* clean Ge(001)-2×1, reaction N (adatom) + Ge (top layer) → N (top layer) + Ge (adatom) (incorporation of an adatom), 2.56 nm² cell: r2SCAN+rVV10 average N-surface bond length for an adsorbed N atom 1.77 Å
* clean Si(001)-2×1, with its top layer of Ge, reaction N (adatom) + Ge (top layer) → N (top layer) + Ge (adatom) (incorporation of an adatom), 2.36 nm² cell: r2SCAN+rVV10 mean length of the N atom's bonds to the host (as an adatom) 1.87 Å, mean length of the N atom's bonds to the host (in the top layer) 1.85 Å
* unpassivated, adsorbate-free Si(001) surface, 2×1, neutral N atom on Si's site, 2.36 nm² cell: r2SCAN+rVV10 (remark: includes a rearrangement of the surface) average bond length between N in the outermost atomic layer and its host neighbors 1.82 Å, mean length of the N atom's bonds to the host (in the third atomic layer (between the dimer rows)) 1.83 Å, mean length of the N atom's bonds to the host (in the third atomic layer (under a dimer row)) 1.95 Å, mean length of the N atom's bonds to the host (in the fourth atomic layer (between the dimer rows)) 1.84 Å, mean length of the N atom's bonds to the host (in the fourth atomic layer (under a dimer row)) 1.82 Å, mean bond length ⟨d(N–host)⟩ for N at a site in the 6th atomic layer 2.02 Å